Simulation summary

| formula | symmetry | theory | lowest Γ-point optical phonon frequency (PBEsol, negative if imaginary) [cm^-1] | ω_max(Γ) (PBEsol, no NAC) [cm^-1] | PBEsol frequency of the softest cell-doubling mode (negative values denote imaginary modes) [cm^-1] | most negative phonon frequency (PBEsol, 0 if no imaginary modes) [cm^-1] | upper edge of the PBEsol phonon spectrum [cm^-1] | ⟨ωph⟩ from PBEsol [cm^-1] |
|---|---|---|---|---|---|---|---|---|
| epsilon-TaN | P-62m | PBEsol, harmonic | 148 | 703 | 103 | 0 | 708 | 401 |
| Li1 O2 Ti1 | I4_1/amd | PBEsol, harmonic | 222 | 516 | 168 | 0 | 593 | 392 |